Computed values

crystal & space group & method & formation energy per atom [eV atom⁻¹] \\
\hline
orthorhombic LaNiAg & Cmcm & PBEsol & -0.28 \\
Sr2Sn & Pnma & r2SCAN & -0.75 \\
monoclinic Bi2O2(SO3) & Pc & r2SCAN & -1.34 \\
rhombohedral CsPd2O3 & R-3m & r2SCAN & -0.89 \\
monoclinic Tl2PbZrSe4 & C2/c & r2SCAN & -0.98 \\
MnZnSb & P21/m & r2SCAN & -0.12 \\
Sc2Ni12P7 & P-6 & r2SCAN & -0.80 \\
cubic LuCu6O8I & Fm-3m & r2SCAN+U & -1.23 \\
orthorhombic KTaB2O6 & Pmn21 & r2SCAN & -2.77 \\
tetragonal AgCdAlTe3 & I-42d & r2SCAN+rVV10 & -0.43 \\
triclinic Li7TaO6 & P1 & r2SCAN & -2.40 \\
rhombohedral Hf2NiAl3 & R-3m & r2SCAN & -0.59 \\
monoclinic LiCrPO4 & P21/m & r2SCAN+U & -2.41 \\
monoclinic Mg4Ta2O9 & P21/c & HSE06 & -2.86 \\
thortveitite-type Cd2As2O7 & - & PBE0 & -1.32 \\
triclinic Ag5Au4Sn & P-1 & r2SCAN & -0.05 \\